We ran r2SCAN on hexagonal BaCaNi4Ge2 in No. 187 and found that its lattice parameter a is 4.093 Å, its c lattice constant is 10.45 Å, its density is 6.107 g/cm^3, its mean nearest-neighbour (NN) spacing is 2.529 Å and its shortest interatomic distance is 2.386 Å. When tetragonal NiAg2Zn5 in No. 139 is calculated with r2SCAN, the lattice parameter a is 4.021 Å and the c lattice constant is 13.93 Å. When a Zn dopant on an In site (Zn(In)) (site 2 of 5) in orthorhombic NiAg8In5 in No. 38 (Zn doping level: 20%) is calculated with r2SCAN (remark: doubtful: the k-mesh, or the interpolation on it, may be too coarse), the lattice parameter a is 4.631 Å, the length of lattice vector b is 3.046 Å and the c lattice constant is 35.76 Å. We ran r2SCAN on monoclinic BaAs2O6 in No. 15 and found that its lattice parameter a is 7.357 Å, its length of lattice vector b is 17.85 Å and its c lattice constant is 4.992 Å.